Computed values

orthorhombic silicon(IV) sulfide | r2SCAN meta-GGA | shear modulus: 6 GPa | Young's modulus: 16 GPa
Dy3Co6Sn5 [Immm] | r2SCAN meta-GGA | shear modulus: 56 GPa | Young's modulus: 143 GPa
ZrMn2 [P63/mmc] | r2SCAN meta-GGA | shear modulus: 80 GPa | Young's modulus: 182 GPa
AlFeNaH6 [No. 149] | r2SCAN meta-GGA | shear modulus: 28 GPa | Young's modulus: 72 GPa